DFT results

When Co4Ti2GeAs in P4/mmm, #123 is calculated with DFT (r2SCAN), the magnetic moment per atom is 0.62 μB/atom.